CuGaSe₂ (copper gallium diselenide) (I4̄2m) / HSE06 / formation energy from the elements -0.5 eV/atom [measured: CuGaSe2 (I-42d): formation enthalpy = -316.6 kJ/mol]
CuAlSeS (Cc) / PBEsol+D3(BJ) (remark: doubtful: it includes the strain energy of another functional's geometry) / formation energy from the elements -0.7 eV/atom
ZrSHCl (R3m), two-dimensional crystal, 1 ML / PBEsol (remark: doubtful: it includes the strain energy of another functional's geometry) / formation energy from the elements -1.4 eV/atom
TiNb2CN2 (I4/mmm) / HSE06 (remark: doubtful: it includes the strain energy of another functional's geometry) / formation energy from the elements -1.1 eV/atom